Calculated properties

Compound, Space group, System, Method, Remark, Result
ordered NbMoS₀.₅Se₃.₅, "P3m1, #156", -, rev-vdW-DF2, -, volume per atom 20.9 Å3/atom
Na1 Nb1 Se2, "P6₃/mmc, #194", "+2.4% (0001) biaxial strain, out-of-plane dimension fixed", DFT-PBE, -, electron effective mass m* 0.57 m_0
ordered Hf₀.₅Ti₀.₅Si, "Pmn2₁, #31", -, DFT-PBE, -, DOS within ~0.2 eV of EF 0.279 states/eV per atom
Heusler YCu2In, Fm-3m, -, PW91, doubtful: it includes the strain energy of another functional's geometry, ΔHf -0.32 eV/atom
C1 Mg2 Na2 S1, "P4mm, #99", "(001) biaxial strain, ε = -0.75%", PW91, -, calculated Eg^dir 0.940 eV
CsGaS₂-mC16, "C2/c, #15", "uniaxially strained by +1% along [010], zero transverse strain", rev-vdW-DF2, -, calculated Eg^dir 2.807 eV
Pb1 S1 Te1 Zn1, "P4/mmm, #123", P = 0.5 GPa, DFT-PBEsol, -, volume per atom 24.6 Å3/atom
Y2Mn2O7, Fd-3m, -0.75% biaxial strain in the (001) plane, DFT-PBEsol, doubtful, hole effective mass mh* harmonically averaged over directions 1.913 m_0
As2 B3 Ga1 N2, "Pmm2, #25", -, MACE-MPA-0 (machine-learned potential), doubtful: it includes the strain energy of another functional's geometry, ΔHf 0.17 eV/atom
TiCd2, P63/mmc, -, DFT-PBEsol, -, unit-cell parameter a 5.536 Å; unit cell dimension c 8.775 Å; density 7.777 g/cm^3; mean nearest-neighbour distance 2.839 Å
Cl6 Mg2 Zn1, "C2/m, #12", "+2% (100) biaxial strain, out-of-plane dimension fixed", PBE+D3(BJ), -, calculated band gap Eg 4.57 eV
Hg4SSeTe2, R3m, -, DFT-PBEsol, -, ΔHf -0.14 eV/atom